First-principles data

[PBEsol ΔSCF on r2SCAN+rVV10 geometries] amorphous Al2O3 with 7.2 OH per nm², C atom (bonded to 3 H and N) of intact adsorbed MeNH2, coverage 0.90 per nm² (remark: one small patch, and a learned potential made the glass; the surface is metastable, as it has a lower form): core-level C 1s binding energy (from the vacuum level of the adsorbate-free surface, calibrated to one measured line) = 291.69 eV
[HSE06] a Ge dangling bond (backed by three Ge) with added H near the interface of SiO2 on Ge(001), 0.7 Å into the Ge from interface 1 (remark: one site in one model): net spin moment (charge state 0) = 0.00 μB
[HSE06] diamond cubic Si, complex of Zn at a substitutional site and a Ni interstitial defect, net spin 2 μB at charge 0 and 1 μB at charge -1 (remark: the spin is unsure; from an extrapolated curve; such barriers missed their lab check, and real ones can be far lower): classical capture barrier from the configuration-coordinate curves (electron capture at charge 0) = 0.53 eV
[ωB97M-V//ωB97X-D3(BJ)] gas-phase ion-pair formation e⁻ + ScCp2 → ScCp⁺ + Cp⁻ + e⁻ (remark: not checked against measurements): thermochemical threshold energy at 0 K = 8.11 eV
[rev-vdW-DF2] the reaction BOC(CH3)(CHC(CH3)(O))* → acac* + B* on Ni(111), acac: acetylacetonate: B-O distance in the transition state (breaking bond) = 2.25 Å, magnitude of the transition state's imaginary frequency (rigid slab) = 171 cm-1, net Bader charge on the adsorbate in the transition state = -0.63 e, zero-point correction to the forward barrier = -0.05 eV
[r²SCAN] amorphous Ga2O3, O atom (bonded to 3 Ga; 3.68 Å from the defect) at interstitial H (charge +1; as a hydroxyl; nearest metals Ga at 2.4 Å, Ga at 2.5 Å, Ga at 3.0 Å, Ga at 3.3 Å and Ga at 3.4 Å) (remark: such values missed their lab check; a learned potential made the glass): quadrupole coupling C_Q of ¹⁷O = 5.55 MHz, field-gradient asymmetry η = 0.44
[r2SCAN on r2SCAN+rVV10 geometries] bare Mo(110) slab, Cl atom (bonded to 3 Mo of the surface; one of 4 alike) of reacted SnCl4 (split into Sn (on Mo) and 4 × Cl (on Mo)), coverage 0.89 per nm² (remark: other products may be lower): Bader charge of Cl (ground state) = -0.64 e, Bader charge of Cl (with the core hole, counting its charge) = -0.12 e, adsorbate's gain of Bader electrons with the core hole (which overstates the charge transfer) = 0.60, range of the initial-state Cl 2p3/2 shifts over the like atoms (highest less lowest) = 0.22 eV
[LC-ωPBE-D3(BJ)/SMD//B3LYP-D4] the aqueous cleavage of the Ga-N bond of Ga(OH)2(H2O)-NHGa(OH)2(H2O) (a cluster model of GaN) by HO2⁻ (keeping its O-O bond), 3 further explicit waters, etchant at 1 mol/L, a path on which the metal first binds the new group (remark: this method missed its lab check; the metal has fewer neighbors than in many solids, so may react far more easily than its film; the metal may hold too few waters; ωB97M-V's barriers on metals are below measured ones; forms with a further bridge, which can be much lower, were left out): Gibbs energy barrier at 25 °C (largest rise from the reactants or any minimum reached first) = 80.4 kJ/mol, log10 of the Eyring rate per bond in s⁻¹ (25 °C, 1 mol/L of etchant) = -1.3
[r²SCAN] wurtzite GaN co-doped with Mg (33.3% of cation sites) and Nb (16.7% of cation sites), stress-free, one quasi-random Ga24Mg16Nb8N48 cell (remark: not checked against measurements): static permittivity perpendicular to c (at fixed strain) = 11.24, static permittivity along c (at fixed strain) = 13.40
[r2SCAN-D4//ωB97X-D3(BJ)] the gas-phase ion-pair formation e⁻ + Ir(C4H6) → Ir⁻ + 1,3-C4H6⁺ + e⁻, ligand: butadiene (remark: not checked against measurements): thermochemical threshold energy at 0 K = 9.55 eV
[LDA] Sr-doped monoclinic ZrO₂ (P21/c) with Sr on 3.12% of cation sites and charge-compensating vacancies on 1.56% of O sites, clamped to the polar phase's (001) plane at -2% biaxial strain, in its own lowest orientation, one quasi-random Zr31SrO63 cell (remark: not checked against measurements): mean static permittivity (at fixed strain) = 18.7, static permittivity normal to the film (at fixed strain, with its long axis along the film's normal and its twofold axis in the film's plane) = 15.9, mean optical permittivity = 5.28, lowest principal static permittivity (at fixed strain) = 15.8, middle principal static permittivity (at fixed strain) = 19.5, highest principal static permittivity (at fixed strain) = 20.7
[r2SCAN+rVV10 on rescaled PBEsol geometries] Ta (space group Im3̄m), (320) slab, unreconstructed, vicinal to (110) (remark: not checked against measurements): work function = 4.47 eV; vs experiment: Ta (A2, Im-3m): work function 4.1 eV
[PBEsol] a (001) superlattice of rutile TiO2 and SiO2, 3 and 1 cation planes in turn, stress-free, space group Amm2, the ideal rutile cell's axes a ≤ b, single domain at 0 K and fixed strain (remark: the same calculation in r2SCAN+rVV10 missed its lab check; the cell is polar, so this may be a frozen ferroelectric's response; undoped rutile TiO2 comes out much too soft): permittivity between fields of ±1 MV/cm (normal to the layers) = 95.9, polarization induced by 1 MV/cm (normal to the layers) = 8.41 μC/cm², energy density stored at 1 MV/cm (normal to the layers) = 4.04 J/cm³
[RPBE on rescaled PBEsol geometries] AlNi (space group Pm3̄m), (3 1̄ 1) free surface, unreconstructed, vicinal to Al-ended (100), lowest-energy edge termination in PBEsol at midway chemical potentials, whose least coordinated atom is Al with 7 neighbours, with 1 fewer Al atom per period than the crystal and its terraces would have (remark: not checked against measurements): work function = 4.17 eV
[CCSD(T)//ωB97X-D3(BJ)] removal of one hydrogen atom from an isolated SiH(NH₂) molecule to leave Si(NH₂) (remark: not checked against measurements): bond dissociation energy at 0 K = 3.20 eV
[HSE06 ΔSCF on r2SCAN geometries] a-InGaZnO₄ (low density, 5.24 g/cc), random atom, defect-free (remark: not checked against measurements; a learned potential made the glass): core-level In 3d binding-energy shift (relative to its element's mean in the defect-free film, mean over 16 sites) = -0.04 eV, core-level In 3d binding-energy shift (relative to its element's mean in the defect-free film, lowest of 16 sites) = -0.54 eV, core-level In 3d binding-energy shift (relative to its element's mean in the defect-free film, highest of 16 sites) = 0.50 eV, scatter (1σ) of the core-level In 3d binding-energy shift (over 16 sites) = 0.26 eV, core-level In 3d binding-energy shift (relative to its element's mean in the defect-free film, mean over the 7 sites where it's bonded to 5 O) = -0.07 eV, core-level In 3d binding-energy shift (relative to its element's mean in the defect-free film, mean over the 7 sites where it's bonded to 6 O) = -0.06 eV